Simulation summary

trigonal Cs₂PtC₂ [No. 164], +4.5% uniaxial deformation along [0001], cell otherwise fixed by SCAN (remark: doubtful) → orientationally averaged effective hole mass (harmonic average) 0.503 m₀
rhombohedral Pb₄SSe₂Te [No. 160] by GFN1-xTB (tight binding) (remark: without LO-TO splitting) → maximum zone-center phonon frequency (no LO-TO splitting) 269 1/cm
rhombohedral HfZr₂Ti₂N₅ [No. 166], uniaxially strained by -1% along [0001] by PET-OMAD-S (machine-learned potential) → energy relative to the unstrained structure 0.899 meV per atom, applied uniaxial stress (σ > 0 for tension) -2.583 GPa
zincblende zinc sulfide, uniaxially strained by -1.6% along [110] by PBE → computed minimum direct energy gap 1.962 eV; vs measured: unstrained ZnS (β, F-43m): band gap 3.6 eV (0 K)
cubic boron phosphide, uniaxially strained by +3% along [111] by r2SCAN → energy relative to the unstrained structure 13.26 meV per atom, applied uniaxial stress (σ > 0 for tension) 11.86 GPa
hexagonal NbWS₄ [No. 187], (0001) in-plane biaxial strain of +0.8% by rev-vdW-DF2 → lattice strain perpendicular to the (0001) planes -0.221 %
Au2CuSn [P4mm] by PET-MAD-S 1.6 (machine-learned potential) → volume 18 Å3/atom
monoclinic FeCo₂Te₄ [No. 12], external pressure of 10 GPa by PBEsol → density of electronic states g(E) within roughly 0.2 eV on either side of the Fermi level 0.683 states/eV per atom, spin polarization ratio near the Fermi energy -0.74 %, maximum spin magnetic moment on a single atom 0.578 Bohr magnetons